Computed values

Task: estimate the r²SCAN result for the (112) surface of Cu$_{3}$SbTe$_{4}$ (I-42m, No. 121).
Answer: surface energy per unit area 0.29 J m⁻²

Task: estimate the r²SCAN result for the (110) surface of chalcopyrite ZnGeSb$_{2}$.
Answer: surface energy per unit area 0.58 J m⁻²

Task: estimate the r²SCAN+DMFT at 600 K with U = 4.2 eV, paramagnetic result for Mo$_{2}$SrO$_{4}$ (I4$_{1}$/amd, No. 141) (u: 4.2, double counting: following, bands: r2scan, kelvin: 600).
Answer: PM-state E$_{gap}$ (DMFT) 1.85 eV, largest long-lived local moment of the paramagnet along a single axis from dynamical mean-field theory 2.76 μ_B and largest instantaneous local magnetic moment along one axis from DMFT 2.92 μ_B

Q: What does r²SCAN give for the (01-15) surface of In$_{2}$CuPd$_{3}$Mn$_{2}$ (R3m, No. 160)?
A: The surface energy per unit area is 1.31 J m⁻².

Task: estimate the r²SCAN result for Fe$_{2}$Si (diiron silicide) (P-3m1, No. 164).
Answer: elastic shear modulus 149 GPa and E 371 GPa

Task: estimate the r²SCAN result for the (321) surface of Al$_{4}$RhLi$_{3}$ (Im-3m, No. 229).
Answer: surface energy per unit area 1.12 J m⁻²

Task: estimate the r²SCAN result for Li2Te (P63/mmc).
Answer: heat of formation -1.08 eV atom⁻¹
Experimentally, Li2Te (Fm-3m) has a formation enthalpy of -85 kcal/mol (298 K).

Q: What does r²SCAN give for H6Ni2Th(11-20) (P6/mmm, hexagonal) (no spin)?
A: The E$_{vac}$ − E$_{F}$ is 4.02 eV.

Q: What does r²SCAN+D4 give for C$_{3}$N$_{3}$Cl$_{3}$ (2,4,6-trichloro-1,3,5-triazine) (C2/c, No. 15)?
A: The elastic shear modulus is 6 GPa and the E is 15 GPa.

Task: estimate the r²SCAN result for Be$_{2}$BaN$_{2}$ (I4/mcm, No. 140).
Answer: heat of formation -1.15 eV atom⁻¹

Q: What does HSE06 give for V$_{2}$TiO$_{6}$ (P4$_{2}$/mnm, No. 136)?
A: The calculated smallest valence-to-conduction band separation at the same k-point is 2.14 eV and the volumetric mass density is 4.59 g/cm^3.

Q: What does r²SCAN+rVV10 give for the (01-15) surface of Bi$_{8}$S$_{3}$ (R-3m, No. 166)?
A: The surface energy per unit area is 0.48 J m⁻².

Task: estimate the OFR2 result for CoRuGa (P63/mmc).
Answer: volumetric mass density 10.11 g/cm^3 and DOS at E$_{F}$ 1.27 per eV per atom

Task: estimate the r²SCAN result for TaTiSi (Fmmm, No. 69).
Answer: cell volume per atom 15.7 Å3/atom

Q: What does the RPA on formation and cohesion (on r²SCAN's orbitals) give for hexagonal Al$_{4}$SiC$_{4}$?
A: The E$_{f}$ (RPA) is -0.26 eV atom⁻¹ and the E$_{coh}$ (RPA) is 5.34 eV atom⁻¹.

Task: estimate the the RPA on formation and cohesion (on r²SCAN's orbitals) result for MgRh2Ge (Fm-3m).
Answer: E$_{coh}$ (RPA) 4.76 eV atom⁻¹ and E$_{f}$ (RPA) -0.62 eV atom⁻¹